Simulation summary

[SevenNet-0 (machine-learned potential)] Ti3W3C5 [Cm], neutral C vacancy (site 2 of 3), 33-atom cell, from the pure elements: defect formation energy = 0.68 eV
[MACE-MPA-0 (machine-learned potential)] La2YLuO6 [Cm] (remark: without LO-TO splitting): highest Γ-point phonon frequency = 527 cm-1
[PBE] TiTaNbC3 [I4mm], neutral Ti vacancy, 30-atom cell: electronic density of states near the Fermi level (within about 0.4 eV) = 0.281 states/eV per atom
[rVV10] GeGa2Te4 [R3m]: mean atomic volume = 28.5 Å3/atom
[PBE] chromium dioxide, (100)-cut slab, approx. thickness 9 Å, Se instead of the outermost O: magnetic moment per atom = 0.69 μB per atom
[r2SCAN] chalcopyrite copper aluminum sulfide, neutral Cu on the Al site (CuAl), 32 atoms per supercell: average outward relaxation of the first-neighbor shell around the defect = 0.010 Å, maximum host-atom displacement Δr_max = 0.104 Å
[MACE-MPA-0 (machine-learned potential)] ordered Hf₀.₂₅Zr₀.₅Ti₀.₂₅Si [Pm, no. 6]: bulk modulus K = 153 GPa
[PBE+D3(BJ)] silicon disulfide [P2₁/c, no. 14], free-standing 2D crystal, layer count 2: IP = 6.45 eV
[LDA] tantalum monocarbide, (001)-cut slab, film thickness ~9 Å: electron work function = 3.87 eV
[MACE-MPA-0 (machine-learned potential)] CoGe₂PdPt₂Si₂ [I4mm, no. 107]: mean atomic volume = 14.5 Å3/atom
[HSE06@PBE] Ga3Se2S [Cm], sheet, 1 layer (remark: doubtful): EA = 3.55 eV
[PET-OMAD-S (machine-learned potential)] AgCu2Sn [Pmn21]: ΔHf = 0.02 eV per atom